Simulation summary

With DFT (PBE), we obtain for CaScGa8 (C2/m) (+0.75% shear strain between [001] and [010]) (remark: doubtful) a density of states within about 0.2 eV of the Fermi level of 0.409 states/eV per atom.